First-principles data

## Sr2NiAuN in P4/mmm, neutral H interstitial, 30-atom cell, from the pure elements
GGA-PBEsol results
energy of formation: -0.05 eV

## Hf₄PdCu in P4/mmm, neutral Pd-on-Cu antisite, 54-atom supercell, referenced to the pure elements
LDA results
remark: doubtful: it includes the strain energy of another functional's geometry
energy of formation: -1.30 eV